r2SCAN+rVV10 predicts that Cs2Yb2AsP (space group P4mm) has an absorptive part of the interband relative permittivity at 0.5 eV of 2.3, an absorptive part of the interband relative permittivity at 0.75 eV of 5.2, an absorptive part of the interband relative permittivity at 1 eV of 7.1, an absorptive part of the interband relative permittivity at 1.25 eV of 3.7, an absorptive part of the interband relative permittivity at 1.5 eV of 3.0 and an absorptive part of the interband relative permittivity at 2 eV of 1.0.

r2SCAN gives orthorhombic ZnSiN2 (space group Pna21) a mh* (∥ c) of 0.60 m₀, an effective mass of holes in the a direction of 3.1 m₀ and a mh* (∥ b) of 4.4 m₀.

r2SCAN+rVV10 predicts that C12H14Cl2N2O8 (space group P-1) has a modulus of elasticity in shear of 6.7 GPa, an elastic modulus of 17.9 GPa, a transverse contraction ratio of 0.32, a density of 1.72 g/cc, an incompressibility K of 16.5 GPa and an elastic anisotropy index Aᵁ of 3.2.

r2SCAN predicts that Fr3Mg2H7 (space group I4/mmm) has an effective mass of electrons in the (001) plane of 0.49 m₀ and a c-axis electron effective mass of 13 m₀.

r2SCAN gives Ti3Ta3Ge4 (space group Amm2) a (ρλ)_max (worst transport axis) of 29.0 ×10⁻¹⁶ Ω m².

r2SCAN+rVV10 predicts that In2HfI2Br4 (space group C2/m) has an occupation n_4p per Br atom of 5.3 and an occupied Br 4p band centre relative to the VBM of -2.45 eV.

r2SCAN with spin–orbit coupling gives LiBr7 (space group P-1) a SOC-induced valence-band spin splitting of 0.00 meV, a valence-band spin-splitting coefficient α of 0.00 eV Å, a spin splitting of the conduction band of 0.00 meV and a conduction-band spin-splitting constant α of 0.00 eV Å.

r2SCAN predicts that Ba2Pt4AgGe3 (space group P-4m2) has an absorptive part of the interband relative permittivity at 0.5 eV of 69, an absorptive part of the interband relative permittivity at 0.75 eV of 38, an absorptive part of the interband relative permittivity at 1 eV of 25, an absorptive part of the interband relative permittivity at 1.25 eV of 16, an absorptive part of the interband relative permittivity at 1.5 eV of 16 and an absorptive part of the interband relative permittivity at 2 eV of 12.

r2SCAN predicts that sodium indate (space group R-3m) has an average Bader volume of Na of 8.0 Å³, an average Bader volume of In of 11.8 Å³ and an average Bader volume of O of 14.8 Å³.

r2SCAN+U gives RbPuGe2Cl8 (space group P-1) an E_form of -1.60 eV atom⁻¹.

r2SCAN gives Zr3NbC4 (space group Cmmm) an average volume per atom of 12.6 Å^3/atom.

r2SCAN+rVV10 gives Cs2MnP2Se6 (space group P21/c) a principal component of the electric field gradient at the cesium site of 5.20 ×10²¹ V/m², an asymmetry parameter of the electric field gradient at Cs of 0.77, a magnitude of e²qQ/h at the Cs site of 0.431 MHz, a highest nuclear quadrupole resonance frequency of cesium of 0.086 MHz, a principal component of the electric field gradient at the manganese site of -1.02 ×10²¹ V/m² and an asymmetry parameter of the electric field gradient at Mn of 0.53.

r2SCAN+U+rVV10 predicts that KCdFeCl5 (space group C2/c) has a hole mass along an axis tilted 5° from [10−1] of 14 m₀ and a hole mass along an axis tilted 9° from [101] of 24 m₀.

r2SCAN predicts that K3TeF7 (space group Cm) has a distance to the convex hull of 31 meV atom⁻¹, an atomization energy per atom of 3.68 eV atom⁻¹, a density of 3.05 g/cc and an E_form (SOC) of -2.673 eV atom⁻¹.

HSE06 gives Cs2MnSe2 (space group Ibam) a calculated band-gap energy of 3.20 eV.

r2SCAN gives ZrMn2C2 (space group P-3m1) a real part of the dielectric function at 633 nm of -0.60 and an imaginary part of the dielectric function at 633 nm of 17.

r2SCAN predicts that Na3Li2TcO6 (space group C2/m) has a principal component of the electric field gradient at the lithium site of 0.043 ×10²¹ V/m², an asymmetry parameter of the electric field gradient at Li of 0.46, a magnitude of e²qQ/h at the Li site of 0.041 MHz, a highest nuclear quadrupole resonance frequency of lithium of 0.021 MHz, a principal component of the electric field gradient at the technetium site of -2.08 ×10²¹ V/m² and an asymmetry parameter of the electric field gradient at Tc of 0.70.

r2SCAN+rVV10 predicts that MoO3 (space group Pc) has a density of states effective mass of holes of 4.0 m₀, a NV (300 K) of 2e+20 cm^-3 and a ΔE(VB1–VB2) of 0.49 eV.

r2SCAN gives NbCoRu2 (space group Amm2) a (ρλ)_max (worst transport axis) of 17.4 ×10⁻¹⁶ Ω m².

r2SCAN+rVV10 gives CoRh2Te6 (space group C2/m) a modulus of elasticity in shear of 22.4 GPa, an elastic modulus of 59.3 GPa, a transverse contraction ratio of 0.32, a density of 8.07 g/cc, an incompressibility K of 50.5 GPa and an elastic anisotropy index Aᵁ of 1.7.

r2SCAN gives NbNi15Al4 (space group P4/mmm) a Bader partial charge averaged over Nb sites of 1.28 e, a Bader partial charge averaged over Ni sites of -0.62 e and a Bader partial charge averaged over Al sites of 2.02 e.

r2SCAN predicts that the 119Sn Mössbauer parameters of ScSnF7 (space group P21) has an isomer shift at Sn nuclei (CaSnO3 or SnO2 standard) of -0.39 mm/s, a Mössbauer quadrupole splitting of tin of 0.47 mm/s, a principal component of the electric field gradient at the tin site of -5.61 ×10²¹ V/m² and an asymmetry parameter of the electric field gradient at Sn of 0.08.

r2SCAN gives BaRhPt (space group Imma) a Drude plasma energy ħΩ_p of 3.95 eV, a root-mean-square Fermi velocity of 5.04 ×10⁵ m/s, a resistivity–mean free path product (ρλ) of 16.8 ×10⁻¹⁶ Ω m², a lowest plasma frequency ωp of 3.80 eV, a maximum plasma energy ħω_p of 4.22 eV and a ρ × λ (best axis) of 15.4 ×10⁻¹⁶ Ω m².

r2SCAN predicts that CrPd2Pt (space group I-4m2) has a nearest-neighbour Cr–Pd distance of 2.75 Å and a nearest-neighbour Pd–Pt distance of 2.75 Å.

r2SCAN predicts that Heusler ScAg2In has a Drude plasma energy ħΩ_p of 4.74 eV, a root-mean-square Fermi velocity of 6.48 ×10⁵ m/s and a resistivity–mean free path product (ρλ) of 15.2 ×10⁻¹⁶ Ω m².

r2SCAN gives WRhPt4 (space group Pmmm) (remark: metallic, and in good metals electrons carry most of the heat) a Pugh's ratio B/G of 2.30, a longitudinal wave velocity of 4.80 km/s, a transverse elastic wave velocity vt of 2.52 km/s, a vm of 2.82 km/s, a ΘD of 340 K and a minimum lattice thermal conductivity κ_min of 0.90 W/m·K.

r2SCAN gives Sr2PdCu3Sn4 (space group P-4m2) a reflectance at 450 nm of 40 %, a reflectance at 550 nm of 57 %, a reflectance at 633 nm of 67 % and a reflectance at 650 nm of 68 %.

r2SCAN gives La2RhZn (space group P2/m) a (ρλ)_max (worst transport axis) of 22.3 ×10⁻¹⁶ Ω m².

r2SCAN shifted to the HSE06 gap with spin–orbit coupling predicts that UO3 (space group P212121) has a direct absorption onset at α = 1 μm⁻¹ of 3.39 eV, a calculated absorption onset relative to the band gap of 0.09 eV, a direct absorption onset at α = 10 μm⁻¹ of 3.72 eV, an α_dir(589 nm) of 0.00 per μm and an ideal solar cell efficiency for a 0.5 μm thick absorber with direct absorption only of 1.8 %.

r2SCAN+rVV10 predicts that RbNaAg2Cl4 (space group I222) has an E_form of -1.40 eV atom⁻¹.

r2SCAN+rVV10 gives ThBr3Cl (space group C2/m) an electron band mass of 3.90 m₀.

r2SCAN gives Ti3IrAl2C (space group Fd-3m) an occupation n_2p per C atom of 3.4 and a mean energy of the filled carbon 2p states measured from the Fermi level of -3.23 eV.